Formula; Symmetry; System; experiment; Method; Remark; Result
CaTi4P6O24; #148; under uniaxial strain of +2.25% in the [0001] direction; unstrained CaTi4P6O24 (NaSiCON type, R-3): a = 8.375, c = 22.061 Å; GGA-PBEsol; -; "lattice parameter a 8.375 Å; cell length c 22.41 Å; density 2.932 g/cm³; average nearest-neighbor distance 1.605 Å; distance from calcium to the closest atom in its first coordination shell 2.454 Å; distance from calcium to the furthest atom in its first coordination sphere 2.454 Å"
CdSnO2; #129; -; -; rev-vdW-DF2; -; "lattice parameter a 4.053 Å; cell length c 8.006 Å; density 6.644 g/cm³; average nearest-neighbor distance 2.241 Å; distance from tin to the closest atom in its first coordination shell 2.295 Å; distance from tin to the furthest atom in its first coordination sphere 2.295 Å"
Si4C3Ge; #156; -; -; rev-vdW-DF2; -; "lattice parameter a 3.044 Å; cell length c 13.35 Å; density 3.425 g/cm³; average nearest-neighbor distance 1.956 Å"
Co2Ni3Si10; #71; under uniaxial strain of +0.8% in the [010] direction; -; GGA-PBEsol; -; "lattice parameter a 3.768 Å; lattice parameter b 5.377 Å; cell length c 18.82 Å; density 5.005 g/cm³; average nearest-neighbor distance 2.300 Å; distance from silicon to the closest atom in its first coordination shell 2.285 Å"
Fe6GeO8; #9; -; -; PBE+U; -; "lattice parameter a 7.056 Å; lattice parameter b 12.21 Å; cell length c 11.80 Å; β angle of the conventional unit cell 90.10 degrees"
ordered Ba0.5Sr0.5MnO3; #187; -; -; GGA-PBE; not the ground state; "lattice parameter a 5.629 Å; cell length c 4.906 Å; density 5.315 g/cm³; average nearest-neighbor distance 2.098 Å"
FePd (iron palladium); #194; -; -; GGA-PBEsol; -; "lattice parameter a 2.669 Å; cell length c 8.575 Å; density 10.18 g/cm³; average nearest-neighbor distance 2.640 Å; distance from palladium to the closest atom in its first coordination shell 2.640 Å; distance from palladium to the furthest atom in its first coordination sphere 2.669 Å"
NaSbSeTe; -; free-standing 2D crystal; -; GGA-PBEsol; -; "lattice parameter a 4.236 Å; lattice parameter b 4.270 Å; average nearest-neighbor distance 2.755 Å; thickness between the outermost atoms 9.555 Å"